DFT results

According to PET-OMat-S (machine-learned potential), CoNi₂Ge (P4/mmm, no. 123) has a bulk elastic modulus of 195 GPa.